r²SCAN+U gives triclinic Mn3TeO8 in No. 1 (remark: the magnetic order is undecided) a magnetic moment of 0.00 μB per atom.
r²SCAN+rVV10 gives tetragonal SrPd2Zn2 in No. 139 a magnetic moment of 0.00 μB per atom.
r²SCANh predicts that triclinic Ti8SiO3(CO3)15 in No. 1 has a magnetic moment of 0.00 μB per atom.
r2SCAN predicts that orthorhombic Hf4SiC2 in No. 63 has a magnetic moment of 0.00 μB per atom.
HSE06+D3 gives MoTe2 in P63/mmc a magnetic moment of 0.00 μB per atom.
HSE06 gives monoclinic NdSbO4 (neodymium orthoantimonate) in No. 15 (remark: 4f moments left out) a magnetic moment of 0.00 μB per atom.
r²SCAN+rVV10 gives Ba19In9N9 in C2/m a magnetic moment of 0.00 μB per atom.
r2SCAN gives orthorhombic TmZn2 in No. 74 (remark: 4f moments left out) a magnetic moment of 0.00 μB per atom.